Computed values

Calculations on rhombohedral VFe4AlSi2 (R-3m) with HISS yield a cell volume per atom of 10 Å3/atom. With SOGGA, we obtain for Ti5Co (Cmmm) a calculated electronic band gap of 0.0 eV. With HSE06, we obtain for VCoGa2 (P4/mmm) a density of states N(E) averaged over approximately E_F ± 0.2 eV of 0.321 states/eV per atom, a Fermi velocity averaged over the Fermi surface of 5.118 10⁵ m/s, a G_VRH of 92.36 GPa, an E_VRH of 236.9 GPa, a C11 of 322.9 GPa and a C12 of 86.74 GPa. With SevenNet-0 (machine-learned potential), we obtain for cubic CdRuNiPb (F-43m) (remark: without LO-TO splitting) a highest Γ-point phonon frequency of 135 cm⁻¹. With r²SCAN, we obtain for monoclinic BeCu2GeSe2S2 (C2) a cell volume per atom of 19 Å3/atom. Calculations on tetragonal Al8NP7 (P-4m2) with HSE06 yield a calculated electronic band gap of 1.6 eV. With MEAM (force field), we obtain for fcc iridium (uniaxial strain ∥ [111]: -2.25%, transverse dimensions constant) an energy difference ΔE with respect to the unstrained lattice of 17.31 meV per atom and a uniaxial stress σ (positive in tension) of -17.93 GPa. Calculations on cubic ZrPtGe (F-43m) with LDA (VWN) yield a calculated electronic band gap of 1.2 eV.